Calculated properties

pyrite-type PdSe2 by PBE → electronic density of states near the Fermi level (within about 0.4 eV) 0.549 states/eV per atom
Mg4P2Se in P4/mmm, tetragonal, Cl_Se center, 1 in 4 by PBE → electronic density of states near the Fermi level (within about 0.4 eV) 0.348 states/eV per atom